Simulation summary

Compound & System & Method & Remark & Energy of the transition state less that on the clean surface, both relative to the gas [eV] \\
\hline
HCOOH(ads) → COOH(ads) + H(ads) on MeCp-covered Ru(0001) (1.9 MeCp/nm²) & 1.59 nm² cell & r2SCAN+rVV10//rev-vdW-DF2 & the same calculation in rev-vdW-DF2 missed its lab check on clean surfaces' barriers; the clean surface's cell may differ in width & 0.04 \\